Calculations on the gas-phase dissociation WCl(NH2)⁻ → W(NH2) + Cl⁻ with ωB97M-V//ωB97X-D3(BJ) (remark: not checked against measurements; a ground state's spin is unsure) yield a D(0 K) of 2.30 eV.

With ωB97M-V//ωB97X-D3(BJ), we obtain for the dissociation of ZrO₂⁻ into ZrO⁻ and O in the gas phase (remark: not checked against measurements) a D(0 K) of 6.81 eV.